Simulation summary

Crystal	Functional	Remark	Activation energy for adatom hopping on the upper terrace [eV]	hop barrier for an adatom attached at the step's foot, moving along the step [eV]
a single Co adatom at a B step (with a triangular microfacet) of Os(0001)	GGA-PBEsol	the same calculation in r2SCAN+rVV10 missed its lab check on barriers	0.402	0.559